DFT results

Task: estimate the DFT (PBEsol) result for SiGe (P3m1, trigonal) (-1% uniaxial strain parallel to [0001]).
Answer: elastic strain energy 1.105 meV/atom and uniaxial stress (tension positive) -1.607 GPa

Task: estimate the PET-OMat-S (machine-learned potential) result for Ta₂O₅ (tantalum(V) oxide) (Pmm2, orthorhombic) ((001) plane strained biaxially by -1%).
Answer: elastic strain energy 2.815 meV/atom and half-trace of the in-plane stress tensor (compression negative) -3.525 GPa

Q: What does PET-MAD-S 1.6 (machine-learned potential) give for high-temperature clinoenstatite (MgSiO3) (C2/c) (-3% biaxial strain in the (001) plane)?
A: The elastic strain energy is 11.69 meV/atom and the half-trace of the in-plane stress tensor (compression negative) is -5.889 GPa.

Task: estimate the PET-MAD-S 1.6 (machine-learned potential) result for MoZrCN (P-3m1, trigonal) ((0001) plane strained biaxially by -1.5%).
Answer: elastic strain energy 6.129 meV/atom and half-trace of the in-plane stress tensor (compression negative) -5.588 GPa

Q: What does DFT (r2SCAN) give for an isolated sheet of GaSe (gallium(II) selenide) (isotropic in-plane strain of +2.4%)?
A: The elastic strain energy is 10.28 meV/atom and the avg. in-plane σ2D (tension > 0) is 2.255 N/m.

Task: estimate the MACE-MPA-0 (machine-learned potential) result for LaIrSi3 (I4mm) (-0.75% biaxial strain in the (110) plane).
Answer: elastic strain energy 1.503 meV/atom and half-trace of the in-plane stress tensor (compression negative) -1.755 GPa

Task: estimate the GFN1-xTB (tight binding) result for w-indium(III) nitride (-1% uniaxial strain parallel to [0001]).
Answer: elastic strain energy 0.546 meV/atom and uniaxial stress (tension positive) -1.013 GPa

Q: What does DFT (r2SCAN) give for AlInSb₂ (P-4m2, tetragonal) ((001) plane strained biaxially by -1.5%)?
A: The elastic strain energy is 3.470 meV/atom and the half-trace of the in-plane stress tensor (compression negative) is -1.175 GPa.

Task: estimate the DFT (LDA) result for HfBaN₂ (R3m, rhombohedral) ((0001) plane strained biaxially by +1.2%).
Answer: elastic strain energy 3.445 meV/atom and half-trace of the in-plane stress tensor (compression negative) 2.397 GPa

Task: estimate the DFT (PBE) result for WSnO₅ (Pmc2₁, orthorhombic) ((100) plane strained biaxially by +0.8%).
Answer: elastic strain energy -0.182 meV/atom and half-trace of the in-plane stress tensor (compression negative) 0.168 GPa

Q: What does PET-MAD-S 1.6 (machine-learned potential) give for WMoN2 (Pmc21) (-2.4% biaxial strain in the (010) plane)?
A: The elastic strain energy is 20.49 meV/atom and the half-trace of the in-plane stress tensor (compression negative) is -14.06 GPa.

Task: estimate the DFT (r2SCAN) result for Cd₄Se₃Te (P3m1, trigonal) (-3% uniaxial strain parallel to [0001]).
Answer: elastic strain energy 4.694 meV/atom and uniaxial stress (tension positive) -1.596 GPa